We ran DD-PBE0 on HSE06 geometries on Na on Mg's site next to Na on Mg's site in MgO (Fm-3m) (charge -1, spin 1/2, about C2v symmetry, nucleus: Mg with 6 O at 2.09 to 2.11 Å, 3.43 Å from the atom with the most spin, mean of 2 alike) (remark: HSE06, which gave the structure, may spread the hole too far) and found that its ²⁵Mg nuclear quadrupole coupling constant is 0.73 MHz and its Voronoi spin population of the atom is -0.002 electrons.